First-principles data

formula & space group & case & theory & result \\
\hline
Al$_{2}$RaO$_{4}$ & #182 & - & r2SCAN+rVV10 & atomic volume 15.3 Å³ per atom \\
CoTaSi(0 1 3) slab & #62 & non-spin-polarized & r2SCAN & vacuum work function 4.48 eV \\
NbIrSr$_{2}$O$_{6}$ & #12 & - & r2SCAN & calculated minimum direct energy gap 1.61 eV \\
Ga$_{4}$CuNi & #140 & - & r2SCAN & average vacancy-set energy 0.74 eV \\
SnCaSe$_{2}$(10$\bar{1}$1) slab & #166 & - & r2SCAN+rVV10 & surface energy σ 0.50 J/m² \\
Ta$_{16}$SnNi$_{7}$O$_{48}$ & #2 & - & r2SCAN+U & atomic volume 11.5 Å³ per atom \\
MgLiF$_{3}$ & #161 & - & HSE06 & calculated minimum direct energy gap 10.13 eV \\
MnCo5Ga4 & R-3m & - & r2SCAN & formation energy -0.21 eV/atom \\